Computed values

orthorhombic CuV (Pmma) / MACE-MPA-0 (machine-learned potential) / E_form: 0.12 eV atom⁻¹